DFT results

## 8-cation-layer rutile (P42/mnm) TiO2(110) slab in vacuum, adsorbate-free
r²SCAN+rVV10 results
remark: not checked against measurements
surface stress along the cell's 2.95 Å edge (positive if tensile): 1.67 N/m
surface stress perpendicular to the cell's 2.95 Å edge (positive if tensile): 2.53 N/m
magnitude of the shear surface stress along the cell's 2.95 Å edge: 0.01 N/m